Calculated properties

When the reaction Ir(acac)3* + H* → Ir(acac)2* + Hacac* on Ir(111) (Hacac: acetylacetone (enol), acac: acetylacetonate) is calculated with harmonic transition-state theory on optB88-vdW//rev-vdW-DF2 (remark: the same calculation in rev-vdW-DF2 missed its lab check on barriers; the barrier may be far too high, as the path may not begin at the reactant's lowest pose; only an estimate, as no saddle converged), the log10 of the forward rate constant in site⁻¹ s⁻¹ at 200 °C and unit coverages is -1.8, the log10 of the forward rate constant in site⁻¹ s⁻¹ at 300 °C and unit coverages is 1.0, the log10 of the forward rate constant in site⁻¹ s⁻¹ at 400 °C and unit coverages is 2.9 and the common logarithm of the rate constant of the back reaction in s⁻¹ per site, at 300 °C and unit coverages is -5.9. We ran harmonic transition-state theory on optB88-vdW//rev-vdW-DF2 on dissociation of adsorbed CH<sub>3</sub>NH<sub>2</sub> into CH<sub>2</sub>NH<sub>2</sub>* and H* on Al-terminated RuAl(100) (remark: the same calculation in rev-vdW-DF2 missed its lab check on barriers; the program warned about an electronic state) and found that its lg(k<sub>fwd</sub>/s⁻¹) at 200 °C is -2.4, its lg(k<sub>fwd</sub>/s⁻¹) at 300 °C is 0.2 and its lg(k<sub>fwd</sub>/s⁻¹) at 400 °C is 2.0. When the reaction CH3C(C)C(CH3)O* + O* → CH3C(C)C(CH2)O* + OH* on Ru(0001) is calculated with harmonic transition-state theory on r2SCAN+rVV10//rev-vdW-DF2 (remark: the same calculation in rev-vdW-DF2 missed its lab check on barriers; the barrier may be too low, as DFT didn't follow the whole path), the log10 of the forward rate constant in site⁻¹ s⁻¹ at 200 °C and unit coverages is -0.9, the log10 of the forward rate constant in site⁻¹ s⁻¹ at 300 °C and unit coverages is 1.4, the log10 of the forward rate constant in site⁻¹ s⁻¹ at 400 °C and unit coverages is 2.9 and the common logarithm of the rate constant of the back reaction in s⁻¹ per site, at 300 °C and unit coverages is 5.5. We ran harmonic transition-state theory on optB88-vdW//rev-vdW-DF2 on the elementary step cyclo[C(CHC)CHCHCHCHCH]* → cyclo[C(CC)CHCHCHCHCH]* + H* on the Mo(111) surface (remark: the same calculation in rev-vdW-DF2 missed its lab check on barriers) and found that its lg(k<sub>fwd</sub>/s⁻¹) at 200 °C is 4.2, its lg(k<sub>fwd</sub>/s⁻¹) at 300 °C is 5.8, its lg(k<sub>fwd</sub>/s⁻¹) at 400 °C is 7.0 and its common logarithm of the rate constant of the back reaction in s⁻¹ per site, at 300 °C and unit coverages is 3.9.